H-passivated Si(001)-(2×1), reaction H* + H* → H2(g) (recombinative desorption; both atoms leave one Si atom) with both atoms from the first of two neighbouring top atoms that aren't dimerised (SiH-H and GeH-H), surface supercell of 2.36 nm²
functional: transition-state theory on HSE06-D3(BJ)//r2SCAN+rVV10
remark: r2SCAN+rVV10 missed its lab check on barriers
log10 of the rate constant of crossing the barrier in s⁻¹ (400 °C): -0.7
log10 of the rate constant of crossing the barrier in s⁻¹ (600 °C): 2.6
log10 of the rate constant of crossing the barrier in s⁻¹ (800 °C): 4.6
log10 of the rate constant of crossing the barrier in s⁻¹ (1000 °C): 6.1